Computed values

We ran RPBE on In at the Ti position in rock-salt TiC (Fm3̄m, #225) (remark: not checked against measurements) and found that its elastic dipole P, with P_ij = P δ_ij (positive for expansion of the host) is 11.8 eV.

We ran RPBE on a Li substitutional in face-centered cubic Au (remark: the same calculation in PBEsol missed its lab check) and found that its elastic dipole P, with P_ij = P δ_ij (positive for expansion of the host) is -2.8 eV.

When a Pd substitutional in α-Al is calculated with RPBE (remark: the same calculation in PBEsol missed its lab check), the elastic dipole P, with P_ij = P δ_ij (positive for expansion of the host) is -2.4 eV.

We ran RPBE on a Co-on-Si antisite in fluorite-type CoSi₂ (Fm3̄m, #225) (remark: not checked against measurements) and found that its elastic dipole P, with P_ij = P δ_ij (positive for expansion of the host) is 0.0 eV.

We ran RPBE on a Cu substitutional in Rh (Fm3̄m, #225) (remark: the same calculation in PBEsol missed its lab check) and found that its elastic dipole P, with P_ij = P δ_ij (positive for expansion of the host) is -1.9 eV.

When N at the Si position in zinc-blende SiGe (F4̄3m, #216) (ordered alloy, lowest-energy configuration for each charge state) is calculated with DD-r²SCAN (remark: not checked against measurements), the triply degenerate eigenvalue of the elastic dipole tensor (q = 0, > 0 for dilatation of the crystal) is -10.9 eV.

When Mg in an interstitial position in c-BAs (in the most stable geometry along its diffusion pathway) is calculated with HSE06 hybrid DFT (remark: not checked against measurements), the principal value of the isotropic elastic dipole tensor, P, for q = +2 and E_F = E_VBM (positive = expansive) is 15.8 eV.

We ran DD-r²SCAN on Co in an interstitial position in Si-I (minimum-energy configuration at every charge state) and found that its principal value of the isotropic elastic dipole tensor, P, for q = +1 and E_F = E_VBM (positive = expansive) is 2.2 eV.